DFT results

Calculations on H<sub>2</sub>O(ad) + O(ad) → 2 OH(ad) on CoSi<sub>2</sub>(111) (Si termination) with r²SCAN+rVV10//rev-vdW-DF2 (remark: not checked against measurements) yield a surface reaction energy ΔE, each adsorbate in its own cell of -1.07 eV.
With DD-PBE0 on HSE06 geometries, we obtain for the V<sub>Ga</sub>-Al<sub>Ga</sub> associate in hexagonal gallium nitride (charge -1, spin 1, about C1 symmetry, nucleus: Ga with 4 N at 1.92 to 1.96 Å, 1.92 Å from the atom with the most spin, the 2nd highest in isotropic coupling's size of 3 such) a ⁶⁹Ga quadrupole coupling constant of 11.3 MHz and an integrated spin magnetization in the atom's Voronoi volume of -0.004 electrons.
With r²SCAN+rVV10, we obtain for the reaction Ta-O + H2 → Ta-H + H-O of one molecule with one Ta-O bond in a-Ta<sub>2</sub>O<sub>5</sub> (one representative bond, d(Ta–O) = 2.05 Å, forming ∠Ta–O–Ta = 108° and 124°, attacked Ta bound to 6 O, leaving O to 3 Ta) (remark: a learned potential made the glass) a ZPE correction to the energy of the reactant complex (relative to the isolated molecule and pristine glass) of 0.17 eV.
With r²SCAN with a full core hole, we obtain for a hydroxyl's O at interstitial H (charge +1) in amorphous In-Ga-Zn oxide (In:Ga:Zn = 10:1:1) (remark: such values missed their lab check; a learned potential made the glass; some sites aren't minima in HSE06; some sites include a lasting rearrangement of the glass) a shift of the onset of the O K-edge absorption (relative to the same atom without the defect, mean over the 4 sites where it's bonded to 2 In) of 2.14 eV, a mean change in the oxygen K-edge X-ray absorption onset energy of the same atom on introducing the defect (4 sites coordinated to 2 In and 1 Zn) of 2.18 eV, a shift of the onset of the O K-edge absorption (relative to the same atom without the defect, mean over the 7 sites where it's bonded to 3 In) of 1.95 eV, a ⟨ΔE<sub>centroid</sub>⟩ (O K-edge XAS, same atom with defect minus without, mean over 15 sites) of 0.98 eV, a defect-induced shift of the O K-edge XAS centroid for the same atom (lowest of 15 sites) of 0.57 eV and a maximum signed shift among 15 sites of the O K-edge NEXAFS centroid from that of the same atom in the defect-free cell of 1.30 eV.
Calculations on the gas-phase dissociation Mo(MeCp)(CO)2 → Mo(CO)2 + MeCp with ωB97M-V//ωB97X-D3(BJ) (remark: not checked against measurements; a ground state's spin is unsure) yield a BDE at 0 K of 4.45 eV.
With RPBE on rescaled r²SCAN geometries, we obtain for a free-standing (110) slab, 1.42 nm thick, of nickel monoaluminide in Pm-3m (7 ML thick) (remark: this method missed its lab check on elements' work functions) a work function Φ of 4.63 eV.
Calculations on a single Co adatom at an A step (with a square microfacet) of Ni(111) with transition-state theory on r²SCAN+rVV10 with RPBE's prefactor (remark: this method missed its lab check on barriers) yield a downhill hop rate across the step edge, per path, 25 °C of 840 s⁻¹, a downhill hop rate across the step edge, per path, 100 °C of 68000 s⁻¹, a downhill hop rate across the step edge, per path, 250 °C of 1e+07 s⁻¹ and a downhill hop rate across the step edge, per path, 400 °C of 1.6e+08 s⁻¹.
Calculations on the (0001) I1 intrinsic stacking fault in aluminum nitride in P6<sub>3</sub>mc with LDA on r²SCAN geometries (remark: not checked against measurements) yield a fault energy per unit area of 99.9 mJ/m².
Calculations on an O atom (bonded to 1 Hf at 1.93 Å, 1 Ti at 2.00 Å and 1 La at 2.18 Å; bonded to the added La; 1.9 Å into the monoclinic HfO2(010) from the electrode's outer plane) at La on Hf's site (2.8 Å into the monoclinic HfO2(010) from the electrode's outer plane) in a stack of monoclinic HfO<sub>2</sub>(010) sandwiched between TiN(001) electrodes with PBEsol ΔSCF on r²SCAN geometries (remark: atoms' shifts narrowly missed their lab check; one small model of the interface; the stack has a lower, rebuilt form; the shift's zero is unsure by a few tenths of an eV) yield an O 1s core-level binding-energy shift ΔE<sub>B</sub> from the mean peak position 3 to 5.5 Å from the metal in monoclinic HfO<sub>2</sub>(010) with the defect absent of -0.93 eV, an O 1s binding energy shift due to initial-state effects, taking as reference the mean line 3 to 5.5 Å from the metal in the defect-free monoclinic HfO<sub>2</sub>(010) film of -0.71 eV and an O 1s ΔBE, final-state part (ref. mean line 3–5.5 Å from the metal in defect-free m-HfO<sub>2</sub>(010)) of -0.22 eV.
Calculations on an N atom (in C6H18N3Si; bonded to 2 C and Si; N-C 1.44 to 1.45 Å, N-Si 1.74 Å) of reacted SiH(NMe2)3 (split into C6H18N3Si (on Ru) and H (on Ru)) on RuAl(110) (clean surface) (θ = 1.00 nm⁻²) with r²SCAN ΔSCF on r²SCAN+rVV10 geometries (remark: its lab check passed, but had no case like this; other products may be lower) yield a BE(N 1s) relative to the Fermi edge with single-line experimental calibration of 398.15 eV.
Calculations on fcc Al Σ9 (221)[1-10] symmetrical tilt grain boundary with Pb impurity (0.96 nm² per solute atom) with DFT-r2SCAN (remark: only its sign was checked against measurements) yield a ΔW<sub>sep</sub> per solute atom (Rice-Wang), as-cleaved solute site, negative for embrittlement of -1.17 eV and a work of separation with solute minus that without, per area (solute not moved to another surface site after cleavage) of -0.20 J m-2.
With ωB97M-V/SMD//B3LYP-D4 with no outer waters, we obtain for the aqueous conversion of [Cu(C4H4NO2)(H2O)4]⁺ (square pyramidal, doublet, ligand bound by 1 amide N) to [Cu(C4H4NO2)(H2O)5]⁺ (octahedral, doublet, ligand bound by 1 amide N) (balanced by liquid water; ligand, in any protonation state: succinimidate) (remark: not checked against measurements) a standard Gibbs energy change at 25 °C of 2.8 kJ mol⁻¹.
Calculations on intact adsorbed TaCl5 on TiSi<sub>2</sub>(001) (Strukturbericht C54, clean surface) (θ = 0.64 nm⁻²) with r²SCAN on r²SCAN+rVV10 geometries (remark: the thin slab distorts; the surface is metastable, as it has a lower form; at best metastable, as a reacted form is lower) yield a work function Φ of the adsorbate/substrate system of 5.05 eV.
Calculations on a surface Zn atom (bonded to 3 O, and to O of the adsorbate; 1.3 Å below the adsorbate-free surface's top heavy atom) beside intact adsorbed MeOH on hydroxylated wz-ZnO(0001) (5.6 μ-OH nm⁻²) (θ = 0.92 nm⁻²) with HSE06 ΔSCF on r²SCAN+rVV10 geometries (remark: the slab has an unscreened polarization field; the slab's own field lowers the top's lines by roughly 0.2 eV against the substrate's; its calibration, in a metal, may not carry over; a bond of the surface opens) yield a BE(Zn 2p3/2) relative to E<sub>vac</sub> of the surface prior to adsorption (single-line experimental calibration) of 1024.73 eV.
With harmonic transition-state theory on RPBE//rev-vdW-DF2, we obtain for the reaction AlH2Br* → AlH2* + Br* on Al-terminated γ-TiAl(110) a 300 °C reverse rate constant per site at unit coverages, log10(k/s⁻¹) of 11.6 and a log10 of the probability of reaction per surface impingement from the gas at 300 °C of 0.0.
Calculations on the Σ5 (210)[001] symmetric tilt CSL boundary in L1₂ Al<sub>3</sub>Sc with Al substituted by Mg (solute swapped for an Al atom 3.9 Å from the plane of the boundary, one per 1.12 nm² of boundary area) with DFT-r2SCAN (remark: not checked against measurements) yield a segregation energy relative to a substitutional site in bulk Al<sub>3</sub>Sc (negative = favorable segregation) of -0.02 eV.